- Zr3Ir (I-42m), (100) surface, 13.3 Å film: r2SCAN work function Φ 3.36 eV